DFT results

We ran r2SCAN on Au2BaCaIn2 in No. 164 and found that its number of electrons in occupied 5p states per Ba atom is 6.0, its normalized first moment of the occupied Ba 5p projected density of states about EF is -14.02 eV, its number of electrons in occupied 5d states per Au atom is 9.7, its normalized first moment of the occupied Au 5d projected density of states about EF is -4.57 eV, its number of electrons in occupied 5s states per In atom is 1.6 and its normalized first moment of the occupied In 5s projected density of states about EF is -5.40 eV.
When C5H8N4OS in No. 14 is calculated with r²SCAN+rVV10, the E above hull is 186 meV per atom, the energy of cohesion is 4.51 eV per atom and the theoretical density is 1.56 g/cm³.
We ran r2SCAN on H10Mg3Na4 in No. 139 and found that its slope of Eg versus pressure is 16.9 meV/GPa, its calculated volume deformation potential of the band gap aV is -0.61 eV, its calculated dE_g^dir/d ln V is -0.97 eV and its bulk modulus under hydrostatic loading is 36.2 GPa.
When C2H8Fe2N8O7S4 in P-1 is calculated with r²SCAN+rVV10, the shortest N–H bond length is 1.01 angstrom, the shortest O–N bond length is 1.15 angstrom, the shortest C–N bond length is 1.32 angstrom, the shortest O–S bond length is 1.45 angstrom, the shortest Fe–N bond length is 1.65 angstrom and the shortest C–S bond length is 1.73 angstrom.
We ran r²SCAN+rVV10 on Cl4Cs2CuLi in No. 70 and found that its magnitude of e²qQ/h at the Li site is 0.0075 MHz, its highest Li NQR frequency is 0.0038 MHz, its zz component of the Cu electric-field-gradient tensor in its principal axis system is 0.68 ×10²¹ V/m², its EFG asymmetry (Cu) is 0.18, its magnitude of e²qQ/h at the Cu site is 3.64 MHz and its highest Cu NQR frequency is 1.83 MHz.
We ran r²SCAN+rVV10 shifted to the HSE06 gap on Ag2PuRb2S4 in No. 12 and found that its zero-frequency electronic refractive index is 2.50, its electronic part of the relative permittivity (εel) is 6.26, its refractive index at 589 nm is 2.16, its birefringence Δn at long wavelengths is 0.433, its birefringence (λ = 589 nm) is 0.420 and its E_onset (direct absorption, α = 1/μm) is 1.47 eV.
When Cs2F5NaOU in No. 107 is calculated with r²SCAN+U shifted to the HSE06 gap, the ordinary refractive index at 589 nm is 1.57 and the RI at 589 nm (along c) is 1.63.
We ran r²SCAN+rVV10 on CeSe4Br6 in P-1 and found that its zz component of the Ce electric-field-gradient tensor in its principal axis system is -5.83 ×10²¹ V/m² and its EFG asymmetry (Ce) is 0.49.
We ran r2SCAN on Na2BiAcF8 in Pmmm and found that its number of electrons in occupied 5f states per Ac atom is 0.4, its centroid of the occupied Ac 5f PDOS (E_VBM = 0) is -2.54 eV, its number of electrons in occupied 2p states per F atom is 5.6 and its centroid of the occupied F 2p PDOS (E_VBM = 0) is -2.40 eV.
When LaAuGa in P-6m2 is calculated with r2SCAN, the formation energy from the elements is -0.88 eV per atom.
We ran r2SCAN on CrPdPt6 in P4/mmm and found that its ħω_p is 5.20 eV, its square root of the mean-square Fermi velocity is 3.55 ×10⁵ m/s, its ρ0λ product is 7.27 ×10⁻¹⁶ Ω m², its ωp,min is 4.45 eV, its largest principal value of ωp is 5.54 eV and its ρλ product along the best axis is 6.60 ×10⁻¹⁶ Ω m².
When LiMg6O8Sc in No. 123 is calculated with r2SCAN, the E(VB) − E(VB−1) is 0.03 eV.